At the DFT (r2SCAN) level, PtGaSi [F-43m] shows a reflectance (450 nm) of 38 %, a reflectance (550 nm) of 47 %, a reflectance (633 nm) of 57 % and a reflectance (650 nm) of 60 %.
At the r²SCAN shifted to the HSE06 gap level, AlRhF6 [R-3] shows an onset of direct absorption at 1 per μm of 4.48 eV, a theoretical onset above band gap of 0.10 eV, an onset of direct absorption at 10 per μm of 4.63 eV, a direct absorption at 589 nm of 0.00 per μm and an efficiency of an ideal solar cell 0.5 μm thick by direct absorption of 0.0 %.
At the DFT (r2SCAN) level, CaBaSbF₇ [P2₁/c] shows a theoretical least direct gap of 4.74 eV and a theoretical band gap with spin-orbit coupling of 4.72 eV.
According to DFT (r2SCAN), CoPd9Zn2 [P4/mmm] has a states at the Fermi level of 0.99 per eV per atom.
According to DFT (r2SCAN), PtSnSe [Pca21] has a bulk modulus of 117 GPa.
According to r²SCAN+rVV10, C24H34N2O12 [P-1] has a field gradient Vzz (N) of 2.37 ×10²¹ V/m², a field gradient's asymmetry (N) of 0.63, a quadrupole coupling size (N) of 1.17 MHz and a highest NQR line (N) of 1.06 MHz.
According to DFT (r2SCAN), InMg₃Sc₄ [R3̄m] has a states at the Fermi level per eV per atom of its element (Sc 3d) of 1.59, a states at the Fermi level per eV per atom of its element (In 5s) of 0.004 and a states at the Fermi level per eV per atom of its element (In 5p) of 0.18.
According to r²SCAN+rVV10, InK₂RbCl₆ [R3] has a hole mass (in the ab plane) of 22 m_e and a hole mass (along c) of 30 m_e.
According to r²SCAN shifted to the HSE06 gap, Sc₄Cu₃Ba₃O₁₂ [I4/mcm] has an onset of direct absorption at 1 per μm of 3.84 eV, a theoretical onset above band gap of 0.87 eV, an onset of direct absorption at 10 per μm of 3.91 eV, a direct absorption at 589 nm of 0.00 per μm and an efficiency of an ideal solar cell 0.5 μm thick by direct absorption of 0.2 %.
According to DFT (r2SCAN), CaBaGe₄ [Immm] has a nearest neighbours (Ge–Ge) of 2.52 Å, a nearest neighbours (Ca–Ge) of 3.23 Å and a nearest neighbours (Ba–Ge) of 3.49 Å.
According to r²SCAN+rVV10, AuLiI₄ [P2₁/c] has an elastic constant (C11) of 37.6 GPa, an elastic constant (C12) of 10.0 GPa, an elastic constant (C13) of 11.6 GPa, an elastic constant (C22) of 28.6 GPa, an elastic constant (C23) of 10.3 GPa and an elastic constant (C33) of 26.1 GPa.
According to hybrid DFT (HSE06), C₁₃H₁₅Cl₄NO₄ [P2₁] has a theoretical band gap of 4.61 eV.